DFT results

Compound & Symmetry & Method & Result \\
\hline
orthorhombic SrCaTb$_2$Co$_2$Ru$_2$Si$_4$ & P222$_1$, orthorhombic & DFT-r2SCAN & average volume per atom 20.1 Å³ per atom \\
LiFe2Ir4Ga & Pmm2 & DFT-r2SCAN & modulus of rigidity (G) 107 GPa; elastic modulus 277 GPa \\
monoclinic Mg$_9$Ni$_6$Ga$_4$O$_{21}$ & Cm, monoclinic & DFT-HSE06 & computed E$_g$^dir 4.01 eV; ρ 5.13 g/cm3; ΔE vs. competing phases 35 meV/atom \\
Al3TaW3N8 & P63/mmc & a fit to the RPA's screening (on r²SCAN's bands) & inverse screening length μ 1.50 Å⁻¹ \\
Nb4FeOs3Sb4 & P-43m & DFT-HSE06 & computed E$_g$^dir 1.75 eV; computed band gap in the presence of spin-orbit coupling 0.96 eV \\
hexagonal Hf$_2$TaWC$_4$ & P6$_3$/mmc, hexagonal & DFT-r2SCAN & average volume per atom 11.4 Å³ per atom \\
(0001) trigonal Ra$_2$N surface & P$\bar{3}$m1, trigonal & r²SCAN+D4 & surface formation energy 0.30 J/m2 \\
Mg3ZnO4 & I4/mmm & DFT-HSE06 & computed band gap 4.31 eV \\
monoclinic Ba$_5$Sr$_3$Ca$_8$Si$_8$ & Pm, monoclinic & DFT-HSE06 & computed band gap 0.68 eV \\
CaMnFeO4 & P-6 & r²SCAN+U & max. atomic moment 3.93 μ_B; μ_0M_s 0.15 T; energy of the lowest non-ferromagnetic order relative to the ferromagnetic state -76 meV per magnetic atom \\
Rb3Sc2AlF12 & P-1 & DFT-r2SCAN & magnetization M 0.00 μB/atom \\
rhombohedral NiCu$_2$Al$_3$ & R3m, rhombohedral & DFT-r2SCAN & formation energy per atom -0.32 eV atom⁻¹ \\